First-principles data

| formula | space group | case | functional | remark | result |
|---|---|---|---|---|---|
| α-quartz SiO2 | No. 154 | Na_i, total magnetization (μB): 0 for q = +1, 1 for q = 0 | r²SCAN | one charge is never the lowest (negative U); this method missed its lab check | trap level E_t − E_v (+1/0) 6.41 eV; trap depth E_c − E_t (+1/0) 0.19 eV |
| a shorted capacitor of polar (Pca21) Hf0.5Zr0.5O2 (001) between Ti-ended TiN(111) electrodes | - | 8 cation planes thick, ordered alloy, rock-salt TiN strained to fit the film, abrupt single-domain model, polarization counted from cubic fluorite, with 1/2 O removed for each outermost cation at its top interface, polarized away from the top interface | spin-polarized r2SCAN+rVV10 on geometries relaxed without spin | not checked against measurements; the film became distorted at an interface; the reference film became distorted at an interface; includes any change in the interface's reconstruction | formation energy of the O-deficient interface from the stoichiometric one, referenced to O2 at 0 K without correction 5.73 eV per O removed |
| the reaction CHCHCHCHCH* → CHCHCCHCH* + H* on Si-terminated PtSi(011) (axes b < a < c) | - | - | RPBE//rev-vdW-DF2 | not checked against measurements | reaction energy relative to isolated adsorbed species, without coadsorbate interactions -0.07 eV |
| interstitial F in amorphous In-Ga-Zn oxide (In:Ga:Zn = 1:1:4) | - | at a site where it rests at charge -1 as a fluoride ion, with F bonded to Zn at 2.05 Å, In at 2.14 Å, Zn at 2.18 Å, Fermi level at the conduction band minimum, against ½F2 | HISS | a learned potential made the glass; not checked against measurements; one site in one model; includes a lasting rearrangement of the glass | ΔE_f (charge -1) -3.73 eV |
| sapphire (Al2O3) | - | nearest-neighbor H_i–Mg_Al pair, charge +1, spin 1/2, about C1 symmetry, nucleus: Al with 6 O at 1.84 to 2.05 Å, 1.99 Å from the atom with the most spin | r2SCAN on HSE06 geometries | this charge is never the stable one; the isotropic part lacks core polarization | ²⁷Al Fermi contact coupling A_iso -12.2 MHz; ²⁷Al dipolar hyperfine coupling b (A_∥ = a_iso + 2b) 0.71 MHz |
| H-transfer step from adsorbed CH2OH to the Ni(111) surface, CH2OH* → HCHO* + H* | - | - | rev-vdW-DF2 | this method missed its lab check | activation energy (E_a) relative to the adsorbed reactant state 0.68 eV |
| clean Si(001)-2×1 | - | band of the symmetric B-H stretch of BH2 bonded to two Ge (one mode per cell) at the reacting site after the step BH3(g) → BH2* + H* (at the two atoms of one dimer (bare Ge and bare Ge)), 2.4 nm² cell | r2SCAN+rVV10 | not checked against measurements; this method's intensities are noisy on Si and Ge, and weak ones by twofold or more; the product may have lower forms | IR band intensity per simulation cell (electric field along the surface normal) 19 km/mol |
| amorphous mixed oxide of indium, gallium and zinc in the atomic proportions 3:1:2 | - | 10 O atoms (those within 4 Å of the defect) at an O vacancy (charge +2; the missing O was bonded to 2 In and 1 Ga; nearest metals In at 2.3 Å, In at 2.4 Å, Ga at 2.6 Å, Zn at 3.4 Å and Ga at 3.5 Å) | r²SCAN | not checked against measurements; a learned potential made the glass; without the cell's charged background, about 0.2 eV higher per unit of positive charge | mean initial-state ΔE_B(O 1s) relative to the same atoms with no defect 0.17 eV |